Calculated properties

| formula | space group | method | volume [Å³ per atom] |
|---|---|---|---|
| Cl<sub>6</sub>KMgSb | P312, #149 | PBEsol+D3 | 27.6 |